Task: estimate the TASK result for a Zn vacancy near the interface of amorphous Al2O3 on ZnO(11-20) (2.3 Å into the ZnO from interface 1) (remark: one site in one model; one charge is only metastable; the same calculation in HSE06 missed its lab check).
Answer: thermodynamic charge transition level ε(0/-1) referenced to the ZnO valence band maximum -0.02 eV